First-principles data

DD-PBE0 on HSE06 geometries predicts that interstitial Mo in wurtzite GaN (P63mc) (charge +2, spin 1, about Cs symmetry, nucleus: Mo with 6 N at 2.08 to 2.43 Å and 5 Ga at 2.31 to 2.69 Å, part of the defect and with the most spin) (remark: transition-metal guests' couplings missed their lab check; the orbital term is left out, and may be large) has an isotropic ⁹⁵Mo hyperfine coupling a of 74.7 MHz and a molybdenum-95 axial hyperfine coupling b (A∥ = a + 2b) of -11.2 MHz.